compound  symmetry  case  method  remark  result
Lu<sub>2</sub>NiIn<sub>2</sub>Sn<sub>4</sub>  Cmmm, No. 65  -  DFT (PBEsol)  -  formation energy -0.41 eV per atom
HfNbO4  I41md, No. 109  interstitial zinc atom  DFT (r2SCAN)  with one Nb atom pushed out of its site  voltage for one added Zn atom -1.24 V; volume that one added Zn atom takes up 5.2 Å³